- CaBa [P4/nmm, #129]: r2SCAN meta-GGA electronic density of states near the Fermi level (within about 0.2 eV) 1.040 states/eV per atom, ⟨v_F⟩ 2.323 10⁵ m/s
- NiPt₂Ru₃ (010) [Cm, #8], 6.8 Å film: DFT (PBEsol) total magnetic moment per atom 0.22 μB per atom